First-principles data

Formula & Symmetry & System & Functional & Remark & Result \\
\hline
pristine Mo(110) & - & surface Mo atom (bonded to 10 Mo, and to O of the adsorbate; 0.1 Å above the adsorbate-free surface's top heavy atom; one of 2 alike) beside the adsorbed product of the step OMe* → O* + CH3* (earlier: OMe is adsorbed alone), adsorbed at an areal density of 0.89/nm² & r2SCAN ΔSCF on r2SCAN+rVV10 geometries & the product may have lower forms & binding energy Eb of the molybdenum 3d5/2 level with respect to the Fermi energy after calibration to one experimental line 228.03 eV; Mo 3d5/2 CLS relative to the substrate component 0.14 eV; Mo 3d5/2 BE shift from the substrate line (initial-state part only) 0.28 eV; final-state contribution to the Mo 3d5/2 core-level shift relative to the substrate peak -0.14 eV \\
rhombohedral LiNbO3 & R3c & LiNbO3 structure, strained along the (0001) normal, in-plane lattice vectors fixed & r²SCAN & - & stiffness of the softest long-wavelength acoustic mode at a tensile strain of 9% 5.3 GPa \\
Cl adatom on freestanding monolayer 1T-ZrSe2 & - & - & HSE & such sites, shapes and spins missed their lab check & M_tot (spin only, q = +1) 0.0 μ_B; nearest-neighbour Cl–Zr distance in charge state +1 2.64 Å; net atomic charge of Cl from Bader analysis, charge state +1 -0.65 e; M_tot (spin only, q = -1) 0.0 μ_B; nearest-neighbour Cl–Zr distance in charge state -1 2.45 Å; vertical distance of Cl above the outermost atomic plane, charge -1 1.74 Å \\
bare Cu(110) surface & - & etch step NF3(g) → F (on 2 Cu) + NF2 (on 2 Cu) (NF3 breaking its N-F bond), simulation cell with a 1.08 nm² cross-section parallel to the surface & r2SCAN+rVV10 & not checked against measurements & reactant adsorption energy before reaction (negative means binding) -0.36 eV; product energy with respect to the separated reactants -2.95 eV \\
dried amorphous SiO2 surface with strained, exposed Si and a free OH density of 1.4 nm⁻² & - & F atom (bonded to Hf; one of 3 alike) of intact adsorbed HfF4, adsorbed at an areal density of 0.69/nm² & HSE06 ΔSCF on r2SCAN+rVV10 geometries & its lab check passed, but had no case like this; one small patch, and a learned potential made the glass; the surface is metastable, as it has a lower form; partly dissociated, with a bond stretched by over 18%; at best metastable, as a reacted form is lower & F 1s binding energy (referenced to the vacuum level of the adsorbate-free surface, calibrated to one measured line) 690.87 eV \\
gaseous VO2(OH) & - & name: hydroxodioxovanadium & ωB97X-D3(BJ) & - & zero-point vibrational energy 0.543 eV; lowest harmonic vibrational wavenumber 112 1/cm; maximum harmonic vibrational wavenumber 3897 1/cm \\
Co + Pt system (two neutral atoms in free space) & - & b = 0 trajectory on the lowest electronic state found, as a function of relative translational energy & scalar-relativistic Hartree-Fock & not checked against measurements & r_min at 300 eV 0.864 Å; r_min at 1000 eV 0.651 Å; r_min at 3000 eV 0.4758 Å \\
bare MgO(100) & - & etch step *Mg + *OH + HBr(g) → *Mg-Br + H2O(g) (HBr turning OH into H2O; once the site has reacted with 1 HBr), 1.41 nm² cell & r2SCAN+rVV10 & not checked against measurements; a barrierless path may exist & reaction barrier measured from the adsorbed initial state 1.01 eV; transition-state energy minus the sum of the isolated reactant energies 0.31 eV; activation energy of the reverse reaction starting from the adsorbed products 0.03 eV; overall energy barrier (largest increase from any state to a subsequent one, including desorption) 1.26 eV \\
AlAs & - & P at the As position, charge q = 0, n_def = 1×10²⁰ cm⁻³ & HSE06 (partly with r2SCAN force constants) + T-matrix and Boltzmann transport & the same calculation in r2SCAN missed its lab check & kL (T = 200 K) 94.6 W/mK; kL (T = 400 K) 48.7 W/mK; kL (T = 600 K) 32.2 W/mK \\
amorphous InGaZnO_x (In/Ga/Zn molar ratio 1/2/1) & - & O atom (bonded to 2 In and 1 Ga; to 1 In and 2 Ga without the defect; 1.98 Å from the defect) at an O vacancy (charge +2; the missing O was bonded to 1 In and 2 Ga; nearest metals In at 1.8 Å, Ga at 1.9 Å, Ga at 2.2 Å, Ga at 3.5 Å and Zn at 3.7 Å) & LAK on r2SCAN geometries & such values missed their lab check; a learned potential made the glass; includes a lasting rearrangement of the glass & ¹⁷O quadrupolar coupling constant C_Q 5.80 MHz \\
AlN & - & Ag at the Al position, most stable configuration of each charge state & HSE & not checked against measurements & trap level Et − Ev (0/1−) 1.72 eV; pressure coefficient of ε(0/-1) − EV 6 meV/GPa; d[EC − ε(0/-1)]/dP 38 meV/GPa \\
P + Ag system (two neutral atoms in free space) & - & b = 0 trajectory on the lowest electronic state found, as a function of relative translational energy & scalar-relativistic ωB97M-V & not checked against measurements & r_min at 1000 eV 0.546 Å; r_min at 3000 eV 0.3722 Å \\
Cu2O(100) with 5.6 bridging OH/nm² (model of native copper oxide) & - & reaction [C4H12NSi]* + Ru(tmm)(CO)3 → [C4H12NSi]Ru(tmm)(CO)2* + CO (Ru(tmm)(CO)3 = tricarbonyl(trimethylenemethane)ruthenium) at a full inhibitor layer of bis(dimethylamino)dimethylsilane (bound by SiMe2(NMe2)2 + H* → SiC4H12N* + C2H7N; 1.4 per nm²), less one molecule per cell,, 10 Pa gas pressure, 1.43 nm² cell & transition-state theory on optB88-vdW//r2SCAN+rVV10 & not checked against measurements; an unconfirmed saddle; with estimated vibrations & log10 of the first-order rate constant for reaction of the adsorbed species, in s⁻¹, at 250 °C -7.7 \\
SiH2Cl adsorbed on Co/Si-terminated CoSi(100) precovered with 20.5 Co per nm² & - & 1.17 nm² cell & rev-vdW-DF2 & this method missed its lab check on clean surfaces; an adsorbed state may be short-lived & energy of formation from SiH4(g), HCl(g) and H2(g) -2.98 eV; change in adsorbate binding energy from the clean surface (positive = weakened, negative = strengthened) -0.69 eV \\
Y/1H-NbS2 monolayer with one upper-face S monovacancy (one Y atom, no substrate) & - & - & r2SCAN+rVV10 on rev-vdW-DF2 geometries & this method missed its lab check; noisy, as this method makes the sheet falsely magnetic; a site away from the opening is lower & binding energy at the most stable site, relative to the free atom (positive = bound) 6.68 eV; energy relative to an adatom on the pristine sheet at its deepest site 0.34 eV \\
reaction Ru(chd)* → Ru* + chd* on Ru(10-11) & - & chd: 1,3-cyclohexadiene & r2SCAN+rVV10//rev-vdW-DF2 & this method puts whole depositions too far uphill & ΔrE for separately adsorbed species -0.22 eV \\
a-InGaO (In:Ga = 3:1) & - & O atom (neighbours In at 2.03 Å (which has 5 O), In at 2.10 Å (6 O), In at 2.10 Å (6 O)), defect-free, melt-quenched sample 4, broadened by 1 eV, energy scale aligned to the experimental peak of ZnO & LAK with a full core hole on r2SCAN geometries & such values missed their lab check; a learned potential made the glass & onset energy of the oxygen K-edge NEXAFS spectrum at the 0.25 Mb level 531.44 eV; centroid energy of the O K-edge absorption spectrum between 528 and 548 eV 537.95 eV; location of the 1st of 2 maxima in the O K-edge absorption cross-section 533.2 eV; photon energy of O K-edge absorption peak 2 of 2 537.5 eV \\
MoBr3 adsorbed on Si-terminated Mo3Si(110) & - & - & detailed balance with unit sticking on r2SCAN+rVV10//rev-vdW-DF2 & the same calculation in rev-vdW-DF2 missed its lab check on binding energies & log10 k_des (s⁻¹) at 200 °C -26.5; log10 k_des (s⁻¹) at 300 °C -18.7; log10 k_des (s⁻¹) at 400 °C -13.2 \\
a-InZnO (In:Zn = 1:1) & - & In atom (bonded to 5 O; 2.73 Å from the defect) at an O vacancy (charge 0; the missing O was bonded to 3 In and 1 Zn; nearest metals Zn at 1.9 Å, In at 2.1 Å, In at 2.2 Å, In at 2.7 Å and Zn at 3.3 Å) & r²SCAN & such values missed their lab check, which had only other elements; a learned potential made the glass; the structure isn't a minimum in HSE06; it may ionize in a larger cell & ¹¹⁵In quadrupole coupling C_Q (eQV_zz/h) -267 MHz; quadrupolar asymmetry parameter ηQ 0.47 \\
bare CoSi2(111) slab whose topmost trilayer is Si–Co–Si & - & Cl atom (bonded to Si and Co of the surface) of reacted BCl3 (split into BCl2 (on Co and Si) and Cl (on Co and Si)), adsorbed at an areal density of 0.91/nm² & PBEsol ΔSCF on r2SCAN+rVV10 geometries & not checked against measurements; other products may be lower & ΔEB(Cl 2p3/2) relative to B-bonded Cl in BCl3 gas with the surface's pre-adsorption work function added -2.81 eV \\
InGaZnO4 (amorphous) & - & O atom (of a hydroxyl; neighbours Zn at 2.02 Å (which has 5 O), Zn at 2.14 Å (4 O), In at 2.40 Å (6 O); H at 0.989 Å; 0.99 Å from the defect) at interstitial H (charge -1; as a hydroxyl; nearest metals Zn at 2.4 Å, Zn at 2.4 Å, Zn at 2.5 Å, In at 2.7 Å and Ga at 2.8 Å) & HSE06 ΔSCF on r2SCAN geometries & a learned potential made the glass; metals trap two of the electrons, and in HSE06 such forms are almost never as stable as charge +1; includes a lasting rearrangement of the glass; without the cell's charged background, about 0.2 eV higher per unit of positive charge & O 1s core-level binding energy shift relative to the O average in the defect-free film 0.77 eV \\
Ar + Ru system (two neutral atoms in free space) & - & lowest electronic state found, unrestricted calculation & scalar-relativistic MP2 & unlike r2SCAN's & net number of unpaired electrons at 0.4 Å 0.00; net number of unpaired electrons at 1 Å 0.00 \\
Si_ad on Al3Sc(111) (mixed Al/Sc termination) & - & most favorable site, 1.1 Si atoms nm⁻² & rev-vdW-DF2 & this method missed its lab check on pure metals & adsorption energy (Si taken from solid Si, negative if exothermic) -0.24 eV \\
non-crystalline Si3N4 with 4.3 surface NH2 and 4.3 surface NH per square nanometer & - & reaction RuCpEt(CO)2 → RuC9H10O2* (in which the surface's Si-N bond parts; RuCpEt(CO)2 = dicarbonyl(cyclopentadienyl)(ethyl)ruthenium), cell footprint 1.16 nm² & rev-vdW-DF2//r2SCAN+rVV10 & not checked against measurements; its edge-sharing tetrahedra may be unusually reactive; one patch of a glass that a learned potential made; the slab has a lower form & reaction energy with the products still adsorbed, referenced to the separated reactants -0.73 eV \\